formula	symmetry	system	method	density of states within about 0.4 eV of the Fermi level [states/eV per atom]	spin polarisation near the Fermi level [%]	net spin moment of the cell [μB]	largest spin moment on one atom [μB]
Sc2CoGa	P4/mmm	aluminum-on-cobalt substitution, 1 in every 8 substituted	HSE12	0.301	16.62	7.371	1.856